First-principles data

Crystal, Space group, Case, Theory, Result, experiment
ScAlO3, #155, "+2.4% uniaxial deformation along [0001], cell otherwise fixed", optB88-vdW, computed minimum direct band gap 4.441 eV, -
Pb2HfTiO6, P4mm, -, PBEsol, E_f -2.52 eV atom⁻¹, -
TiSnTe4, #10, -, PBE+D3(BJ), bulk elastic modulus 38 GPa, -
ZrO2, P42/nmc, -0.75% biaxial strain in the (110) plane, GW (G0W0 from PBE), computed minimum direct band gap 5.553 eV, "ZrO2 (tetragonal, P42/nmc): smallest direct gap 5.87 eV (film, nanostructure, 5 nm layers in Al2O3 nanolaminate, Al2O3 absorption subtracted, optical transmission and reflection)"